Calculated properties

According to PBE+D3(BJ), indium gallium selenide (InGa3Se4) in P3m1, #156 has a lattice constant a of 3.834 Å, a lattice constant c of 16.05 Å, a density of 5.200 g/cm³ and a mean distance to the nearest neighbour of 2.514 Å.
According to PBEsol, Ta3CN2 in Amm2, #38 (-2.4% biaxial strain in the (001) plane) has a lattice constant a of 2.842 Å, a lattice constant b of 8.933 Å, a lattice constant c of 5.267 Å, a density of 14.47 g/cm³, a mean distance to the nearest neighbour of 2.071 Å and a shortest distance from C to its first shell of neighbours of 2.079 Å.
According to PBE, hafnium cobalt nickel silicide (Hf2CoNi3Si4) in C222, #21 (-1.5% biaxial strain in the (001) plane) has a lattice constant a of 5.214 Å, a lattice constant b of 9.550 Å, a lattice constant c of 5.369 Å, a density of 8.750 g/cm³, a mean distance to the nearest neighbour of 2.363 Å and a shortest distance from Ni to its first shell of neighbours of 2.246 Å.
According to PBEsol, NiSi2 in I4/mcm (+1.6% biaxial strain in the (001) plane) has a lattice constant a of 5.596 Å, a lattice constant c of 4.802 Å, a density of 5.075 g/cm³, a mean distance to the nearest neighbour of 2.423 Å, a shortest distance from Ni to its first shell of neighbours of 2.401 Å and a longest distance from Ni to its first shell of neighbours of 2.433 Å. In the lab, unstrained NiSi2 (Fm-3m) shows a density of 4.83 g/cm³.